The reaction O-AlCl2* + OH → O-AlCl(OH)* + Cl (ligand's substitution by a radical; following O-H* + AlCl3 → O-AlCl2* + HCl; the grafted Al is bonded to one O and one OH of the surface) on α-cristobalite SiO₂(101) with a single-silanol surface concentration of 4.9 × 10¹⁴ cm⁻² (lateral cell size 1.63 nm²) was studied in r2SCAN+rVV10, where its TS bond length of the new Al-O bond equals 1.79 Å and its saddle-point distance R(Al···Cl) of the bond broken in the reaction equals 2.70 Å.